Within DFT-r2SCAN, an O atom (bonded to 3 In and 1 Ga; 3.94 Å from the defect) at interstitial H (charge +1; as a hydroxyl; nearest metals Ga at 2.5 Å, In at 2.5 Å, Ga at 2.7 Å, In at 2.7 Å and Ga at 3.0 Å) in amorphous In-Ga oxide (In:Ga = 3:1) (remark: not checked against measurements; a learned potential made the glass; includes a lasting rearrangement of the glass; without the cell's charged background, about 0.2 eV higher per unit of positive charge; with the core hole its sign may differ) is found to have an initial-state O 1s binding-energy shift (relative to its element's mean in the defect-free film) of 0.31 eV and an initial-state O 1s binding-energy shift (relative to the same atom without the defect) of 0.09 eV. Within HSE06 ΔSCF on r2SCAN+rVV10 geometries, a Br atom (bonded to Al of the surface; accepting an H bond from O) of reacted HBr (split into Br (on Al) and H (on O)) on α-Al₂O₃ with a hydroxylated (0001) facet carrying terminal OH at 5.1 nm⁻² and bridged OH at 5.1 nm⁻² (surface coverage 0.73 nm⁻²) (remark: not checked against measurements; other products may be lower) is found to have a core-level Br 3d5/2 binding-energy shift (relative to Br bonded to H in gaseous HBr) of -2.69 eV. Within optB86b-vdW on r2SCAN geometries, Mg in solid solution in Ni₃Si (trinickel silicide) (space group Pm3̄m, #221) (chemical potentials bounded by the elemental phases or spontaneous vacancy formation, competing compounds not considered) (remark: not checked against measurements) is found to have an equilibrium activation energy of diffusion as an interstitial, from its most stable site (Ni-rich) of 5.58 eV and an equilibrium activation energy of diffusion as an interstitial, from its most stable site (Si-rich) of 5.16 eV. An O atom (bonded to 4 Hf at 2.05 to 2.80 Å; 3.6 Å from the defect's centre; 3.4 Å into the amorphous HfO2 from the interface) at an O vacancy with added 2 F (charge 0; 0.2 Å into the amorphous HfO2 from the interface) in a stack of bilayer of a-HfO₂ on top of a-InGa₃Zn₂O₈ was studied in PBEsol ΔSCF on HSE06 geometries (remark: atoms' shifts narrowly missed their lab check; one small model of the interface; includes a wider rearrangement of the stack; a lower structure may be missing), where its core-level O 1s binding-energy shift (relative to the mean line inside the amorphous HfO2 without the defect) equals -0.37 eV, its initial-state part of the O 1s shift (relative to the mean line inside the amorphous HfO2 without the defect) equals -0.35 eV and its final-state (screening) part of the O 1s shift (relative to the mean line inside the amorphous HfO2 without the defect) equals -0.02 eV. Within r2SCAN+rVV10, a single Ni adatom on Ir(100) (remark: functionals disagree on its spin) is found to have an energy change on exchange with a surface atom of 0.782 eV. Interstitial Si (Siᵢ) in zinc-blende silicon carbide (3C structure, net charge +3, tetrahedral (T_d) configuration) was studied in PBEsol at r2SCAN's lattice, where its mean distance from Si to 4 C neighbours (for the defect's Si) equals 1.833 Å. A Si dangling bond (backed by three N) with Al in place of the Si (charge -3; spin moment 1 μB; 2.1 Å into the amorphous Si3N4 from the interface; nearest its centre are Al at 0.0 Å, N at 1.8 Å and N at 1.8 Å) in a stack of SiO₂ with an underlying Si₃N₄ layer was studied in PBEsol on HSE06 geometries (remark: atoms' shifts narrowly missed their lab check; one small model of the interface), where its initial-state N 1s binding-energy shift caused by the defect (one atom 1.8 Å from the defect's centre, the lower in value of 2 sorts there) equals -2.42 eV, its initial-state N 1s binding-energy shift caused by the defect (one atom 1.8 Å from the defect's centre, the higher in value of 2 sorts there) equals -2.34 eV, its initial-state N 1s binding-energy shift caused by the defect (one atom 1.9 Å from the defect's centre) equals -2.24 eV, its initial-state Si 2p binding-energy shift caused by the defect (one atom 2.9 Å from the defect's centre) equals -1.68 eV, its initial-state Si 2p binding-energy shift caused by the defect (one atom 3.0 Å from the defect's centre) equals -1.66 eV and its initial-state O 1s binding-energy shift caused by the defect (one atom 3.1 Å from the defect's centre) equals -1.26 eV. Within r2SCAN+rVV10//rev-vdW-DF2, the reaction Rh(C2H4)2(acac)* → Rh(C2H4)2* + acac* on Rh(111) precovered with 10.2 Si per nm² (1.57 nm² cell, acac: acetylacetonate) (remark: the same calculation in rev-vdW-DF2 missed its lab check on clean surfaces' barriers; the surface itself rearranges; a bond is so stretched that an adsorbate may be little more than its pieces; an adsorbed state may be short-lived; the saddle has no imaginary mode on a rigid slab; the slab's lower magnetic state isn't used) is found to have an activation barrier from the adsorbed reactant of 0.15 eV. the reaction Ni(iPr-amd)2* → Ni(CH3CH(CH2)NC(CH3)NCH(CH3)CH3)(iPr-amd)* + H* on Al/Ni-terminated NiAl(110) precovered with 8.5 H per nm² (1.64 nm² cell, iPr-amd: N,N'-diisopropylacetamidinate) was studied in harmonic transition-state theory on r2SCAN+rVV10//rev-vdW-DF2 (remark: the same calculation in rev-vdW-DF2 missed its lab check on clean surfaces' barriers; the barrier may be too low, as DFT didn't follow the whole path; may be too fast, as any rise to the separated fragments isn't counted), where its log10 of the forward rate constant in s⁻¹ (400 °C) equals 5.4. Within r2SCAN-D4//ωB97X-D3(BJ), the reactant-side minimum of the gas-phase protolysis Pt(acetylacetonate)2 + CH₃CH(CH₃)OH → Pt(CH₃CH(CH₃)O)(acetylacetonate) + acetylacetone (singlet; Hacac: acetylacetone (enol), acac: acetylacetonate) (remark: not checked against measurements) is found to have an enthalpy at 298 K relative to the separated reactants of -32.8 kJ/mol. Within DFT-HSE06, O interstitial near the o-Hf₀.₅Zr₀.₅O₂(100)/a-Al₂O₃ interface (0.6 Å into the orthorhombic Hf0.5Zr0.5O2 from interface 1, bonded to 1 Hf + 1 O + 1 Zr at charge 0, bonded to 2 Al + 1 Hf + 1 Zr at charge -2) (remark: one site in one model; the defect moves or rebonds away from this site; its depth differs with its charge; this method missed its lab check) is found to have an effective correlation energy U (charge -1) of -1.05 eV. Substitutional N on the O site (N_{O}) in anatase titanium dioxide (space group I4₁/amd, #141) (net spin moment: 2 μB for charge +3, 1 μB for charge +2, metastable defect configuration for charge +2) was studied in r2SCAN + one-dimensional multiphonon theory with HSE06 coupling (remark: one charge is never the lowest (negative U); the host also self-traps holes; from an extrapolated curve; such values missed their lab check badly, and real capture can be far faster), where its direct multiphonon capture cross-section at 300 K (hole capture at charge +2) equals 8e-17 cm².